| formula | symmetry | theory | shear modulus [GPa] | tensile modulus [GPa] |
|---|---|---|---|---|
| (OF2)(SF6) | Cm | r2SCAN+rVV10 | 3 | 7 |
| LaGe5 | Immm | DFT-PBEsol | 42 | 107 |
| LiMoO2 | C2/m | r2SCAN+U | 43 | 113 |
| Mg4VO5 | R-3m | r2SCAN+U | 127 | 306 |
| Li4IrN2 | P63/mmc | DFT-r2SCAN | 36 | 90 |
| PdAsP | Cc | DFT-r2SCAN | 55 | 140 |
| Sc2Hf2C2NCl2 | P-3m1 | DFT-r2SCAN | 38 | 94 |
| MnBe3 | P63/mmc | DFT-r2SCAN | 63 | 161 |
| La2Si7C5N4F2 | Cmc21 | DFT-r2SCAN | 122 | 300 |
| CuAl2Si2As5 | P1 | DFT-r2SCAN | 49 | 121 |
| LiInSb4 | Pnma | DFT-r2SCAN | 12 | 30 |
| Na4AgPO4 | P21/c | DFT-r2SCAN | 17 | 44 |
| Rb6In23Sb17 | P3 | r2SCAN+rVV10 | 15 | 40 |
| Heusler Ru2TaAl | Fm-3m | DFT-r2SCAN | 150 | 378 |
| Cs2RbH3 | P-3m1 | DFT-PBEsol | 11 | 26 |
| TaBSe3 | P3m1 | r2SCAN+rVV10 | 36 | 90 |